crystal; symmetry; functional; dNN(Zr–F) [Å]; dNN(V–F) [Å]; dNN(Na–F) [Å]
NaZr2VF11; C2/m; r2SCAN+U; 1.96; 2.07; 2.20